Calculated properties

Ba2Au3Al4Si in P-4m2 / r2SCAN / width of the hyperbolic frequency range: 0.00 eV / average interband contribution to Im(ε) in the 800–2500 nm range: 39
ameghinite (NaB3O3(OH)4) / r2SCAN / elastic constant C44: 10.9 GPa / elastic constant C55: 9.4 GPa / elastic constant C66: 19.8 GPa / elastic constant C15: -2.2 GPa / elastic constant C25: 2.6 GPa / elastic constant C35: -0.1 GPa
Y3Sc3NiTe2 in P-62m / r2SCAN / mean Bader charge on yttrium atoms: 1.28 e / mean Bader charge on scandium atoms: 0.94 e / mean Bader charge on nickel atoms: -3.01 e / mean Bader charge on tellurium atoms: -1.83 e
RbGeNbS5 in P-1 / r²SCAN+rVV10 / electron effective mass m*: 0.54 m0
TiFeAl2 in F-43m / r2SCAN / bare plasma frequency ωpl: 1.60 eV / RMS Fermi velocity: 2.98 ×10⁵ m/s / product of resistivity and mean free path: 58.1 ×10⁻¹⁶ Ω m²
LaSnTe3 in C2/m, 119Sn Mössbauer spectrum / r²SCAN+rVV10 / Sn Mössbauer shift δ (w.r.t. CaSnO3 or SnO2): 3.38 mm/s / QS(Sn): 1.18 mm/s / Vzz(Sn): -14.2 ×10²¹ V/m² / quadrupole asymmetry parameter for tin: 0.07
FrInTe in Cmcm / r²SCAN+rVV10 / average Bader volume of Fr: 45.0 Å3 / average Bader volume of In: 31.8 Å3 / average Bader volume of Te: 51.1 Å3
Ca2RhH5 in I4mm / r2SCAN / elastic constant C11: 99.2 GPa / elastic constant C12: 35.3 GPa / elastic constant C13: 23.8 GPa / elastic constant C33: 114 GPa / elastic constant C44: 35.5 GPa / elastic constant C66: 50.7 GPa
La2CoB10 in Pbam / r2SCAN / real part of the dielectric function at 633 nm: 7.8 / imaginary part of the dielectric function at 633 nm: 12
SrLaPS in R3m / r²SCAN with spin–orbit coupling / valence-band spin splitting Δv: 0.00 meV / energy separation of the spin-split conduction bands: 0.00 meV / spin-splitting parameter α of the conduction band: 0.09 eV Å
Co2AlGe in P4/mmm / r2SCAN / average interband contribution to Im(ε) in the 800–2500 nm range: 10
ScPd14Te in P4/mmm / r2SCAN / D(EF) with spin-orbit interaction: 0.91 per eV per atom
Nb3Se5Cl7 in P21/m / r²SCAN+rVV10 / shear elastic modulus: 12.5 GPa / tensile modulus: 31.0 GPa / transverse contraction ratio: 0.24 / mass per unit volume: 4.10 g/cc / bulk modulus −V(∂P/∂V): 16.5 GPa / AU: 3.3
La3PtAu2 in Immm / r2SCAN / mean Bader charge on lanthanum atoms: 1.56 e / mean Bader charge on platinum atoms: -1.77 e / mean Bader charge on gold atoms: -1.45 e
cubic CsCdCl3 / r²SCAN+rVV10 shifted to the HSE06 gap / threshold energy for direct absorption of 10 per micrometer: 5.90 eV / 589 nm absorption coefficient due to k-conserving transitions: 0.00 per μm / theoretical maximum power conversion efficiency of a 0.5 μm thick solar cell from direct absorption: 0.1 %
CdPtF6 in P-31c / r2SCAN / energy separation between the two highest valence bands: 0.00 eV
Nd2CoPtO6 in P21/c / r²SCAN+U (remark: 4f levels left out; 4f moments left out) / bandgap pressure coefficient αP: 6.8 meV/GPa / computed bandgap volume deformation potential αV: -1.23 eV / computed volume deformation potential of the minimum direct band gap: -2.54 eV / d ln M/d ln V: 0.08 / bulk modulus −V(∂P/∂V): 180 GPa
CuMn2O4 in I41/amd / r²SCAN+U / ρλ product along the least favorable axis: 62.2 ×10⁻¹⁶ Ω m² / current spin polarization: 100 %
HfVGe in P4/nmm / r2SCAN (remark: metallic, and in good metals electrons carry most of the heat) / electronic thermal conductivity κe at 300 K estimated using the Wiedemann-Franz law: 46 W/(m·K) / K/G: 1.74 / compressional wave velocity: 5.07 km/s / transverse wave speed cT: 2.89 km/s / average speed of sound: 3.21 km/s / T_Debye: 376 K / minimum lattice thermal conductivity κ_min: 0.93 W/(m·K)
MnPdAuZn in I-4m2 / r2SCAN / maximum spin moment within an atomic sphere: 4.15 Bohr magnetons
CaSc2GaO in P4/mmm / r2SCAN / shear elastic modulus: 66.8 GPa / tensile modulus: 161 GPa / transverse contraction ratio: 0.20 / mass per unit volume: 4.02 g/cc / bulk modulus −V(∂P/∂V): 90.2 GPa / AU: 0.09
CrPd5Sb in P4/mmm / r2SCAN / computed band gap: 0.0 eV
Ca4MgIn5 in P4/mmm / r2SCAN / ρλ product along the least favorable axis: 18.4 ×10⁻¹⁶ Ω m²
Yb2GeSe4 in P21/m / r²SCAN+rVV10 / density of states at the Fermi energy: 0.76 per eV per atom